First-principles data

- ZnCl2 (space group P4_2/nmc, #137): r2SCAN electronic permittivity 2.99
- w-BN (space group P6_3mc, #186): r2SCAN electronic permittivity 4.46, lowest optical vibration at Γ 487 cm⁻¹, highest vibration at Γ, with the longitudinal shift 1300 cm⁻¹, mean frequency of the polar vibrations 1044 cm⁻¹ [experiment: BN (phase not stated): electronic permittivity = 4.5]
- TiPb3O6 (space group R3, #146): r2SCAN electronic permittivity 5.39, lowest optical vibration at Γ 76 cm⁻¹, highest vibration at Γ, with the longitudinal shift 642 cm⁻¹, mean frequency of the polar vibrations 181 cm⁻¹
- PdK2Cl4 (space group P4/mmm, #123): r2SCAN electronic permittivity 2.74